First-principles data

Calculations on the reaction O-H* + Hf(MeCp)2Me(OMe) → O-Hf(MeCp)2Me* + MeOH (Hf(MeCp)2Me(OMe) = methoxo(methyl)bis(methylcyclopentadienyl)hafnium) at a full inhibitor layer of bis(dimethylamino)dimethylsilane (bound by SiMe2(NMe2)2 + H* → SiC4H12N* + C2H7N; 2.1 per nm²), less one molecule per cell, on amorphous SiO2 with 4.1 OH per nm² (1.45 nm² cell, gas at 10 Pa) with transition-state theory on r²SCAN+rVV10 (remark: not checked against measurements; one patch of a glass that a learned potential made; the reference layer relaxed to a lower form; the slab has a lower form; with estimated vibrations) yield a log10 of the net turnover frequency in s⁻¹ at 150 °C, neglecting competing reactions of -2.2, a log10 of the net turnover frequency in s⁻¹ at 250 °C, neglecting competing reactions of -2.5 and a log10 of the net turnover frequency in s⁻¹ at 350 °C, neglecting competing reactions of -2.7.